Q: What does MACE-MPA-0+D3(BJ) (machine-learned potential) give for Bi2TeO6 [Aea2]?
A: The volume per atom is 13.9 Å3/atom.

Task: estimate the DFT-PBEsol result for Hf2ZrGeO8 [Pm].
Answer: calculated energy band gap 3.79 eV

Task: estimate the DFT-PBEsol result for VTiRb4F10 [C2/m].
Answer: heat of formation -3.01 eV atom⁻¹

Task: estimate the DFT-r2SCAN result for Zn3Cd3S2Se4 [P3m1].
Answer: electron band mass 0.13 m_e